DFT results

formula  symmetry  method  result
monoclinic AcBC₂Ca  P2₁/m  DFT (r2SCAN)  ρ 5.67 g/cm^3; E_coh 5.70 eV per atom
orthorhombic CNbO₄  Cmm2  DFT (PBE)  cell volume per atom 16 Å3/atom